Hg2MgTe5Zn2 (space group Imm2) was studied in PBEsol, where its directionally averaged hole effective mass (harmonic mean) equals 0.117 mₑ, its GH equals 16.27 GPa, its VRH Young's modulus equals 43.42 GPa, its ν (Hill average) equals 0.334 and its longitudinal sound velocity vl (polycrystalline) equals 3.222 km/s.
Within PBEsol, a neutral Cr-on-Nb antisite (CrNb) in CCrNNb (space group P4/mmm) (32-atom simulation cell, with respect to the elemental phases) is found to have a formation enthalpy of 1.68 eV.
Within MACE-MPA-0+D3(BJ) (machine-learned potential), S incorporated on the O sublattice (SO) (site 2 of 3) in Hf2O9Pb3Sn (space group P3m1) (1 out of 18) is found to have a substitution energy of 3.02 eV.
Within PBEsol, Pb incorporated on the Sb sublattice (PbSb) (site 3 of 3) in Pt2Sb3Sn (space group Pm) (x_Pb = 16.7%) is found to have a DOS within ~0.4 eV of EF of 0.311 states/eV per atom.
Within r2SCAN, Ga2In6O8Pt (space group Fm-3m) is found to have an average volume per atom of 14.8 Å³ per atom.
the FeNi3(100) surface (space group P4/nmm) (4.9-Å-thick slab) was studied in PBEsol, where its DOS within ~0.2 eV of EF equals 1.721 states/eV per atom, its spin polarisation near the Fermi level equals -77.74 % and its largest single-site spin moment (m_max) equals 2.852 Bohr magnetons.
Within PET-MAD-S 1.6 (machine-learned potential), a neutral As-on-Pd antisite (AsPd) (12-fold site) in AsPd5Pt (space group P4/mmm) (28-atom simulation cell, with respect to the elemental phases) is found to have a formation enthalpy of 0.03 eV.
Mg2NiO6Pd (space group R3) was studied in LDA+U (remark: doubtful: it includes the strain energy of another functional's geometry), where its mixing enthalpy with respect to R-3 MgNiO3 and R-3 MgPdO3 equals 4.793 meV/atom.
Within PBEsol, scandium monosulfide (space group P63/mmc) is found to have a DOS within ~0.4 eV of EF of 0.400 states/eV per atom.
The (110) surface of RuPt (space group P4/nmm) (7.6 Å film) was studied in PBEsol, where its surface energy equals 2.89 J m⁻².
The (100) surface of La4BBrCl4 (space group C2/m) (8.6 Å film) was studied in r2SCAN, where its surface energy equals 0.13 J m⁻².
Within BEEF-vdW, Al2GaNi6Y6 (space group Immm) is found to have a theoretical bandgap of 0.00 eV.
A neutral N-site vacancy (VN) in Fe7GaN2 (space group Fm-3m) (40-atom simulation cell, with respect to the elemental phases) was studied in PBEsol, where its formation enthalpy equals 1.35 eV.
Within HSE06, LiBaBiI3Cl3 (space group P1) is found to have a theoretical bandgap of 3.36 eV.
GePd2Sc2 (space group C2/c) was studied in SG4 (remark: doubtful: it includes the strain energy of another functional's geometry), where its enthalpy of formation equals -0.91 eV atom⁻¹.
Sn incorporated on the Pb sublattice (SnPb) (site 3 of 4) in MgPb7Se8 (space group P-1) (1 out of 14) was studied in r²SCAN+rVV10 (remark: doubtful: it includes the strain energy of another functional's geometry), where its substitution energy equals 0.47 eV.